First-principles data

PET-OMat-S (machine-learned potential) predicts that orthorhombic TaMoPtNi (Pmmm, #47) has a volume of 14.9 Å^3/atom.
HSE06+D3(BJ) predicts that trigonal Ga<sub>3</sub>Al<sub>3</sub>Te<sub>2</sub>SeS<sub>3</sub> (P31m, #157) has a theoretical E<sub>g</sub> of 1.75 eV.
PET-OMAD-S (machine-learned potential) gives Zn2InGa3O8 (R-3m) a G<sub>H</sub> of 69.23 GPa, a Hill Young's modulus E<sub>H</sub> of 182.7 GPa, a C11 of 272.9 GPa, a C12 of 116.4 GPa, a C13 of 106.8 GPa and a C33 of 315.4 GPa.
DFT (PBEsol) predicts that rhombohedral CsRbSn<sub>2</sub>O<sub>3</sub> (R-3m, #166) (at 1.5 gigapascals) has a lowest optical-branch frequency at the BZ center (negative for an imaginary mode) of 51.19 cm^-1.
r2SCAN meta-GGA gives rhombohedral ordered In<sub>0.25</sub>Ga<sub>0.25</sub>Al<sub>0.5</sub>N (R3m, #160) a volume of 11.9 Å^3/atom.
r²SCAN+D3(BJ) gives monoclinic PdTeI<sub>2</sub> (P2<sub>1</sub>/m, #11) an average distance from I to its 2 nearest neighbors of 2.978 Å.
HSE06 hybrid DFT gives tetragonal CaCuMgSi<sub>2</sub> (I-4m2, #119) a volume of 18.6 Å^3/atom.
r²SCAN-L gives tetragonal AgZr<sub>2</sub>Sn (I4/mmm, #139) a formation energy of -0.28 eV per atom.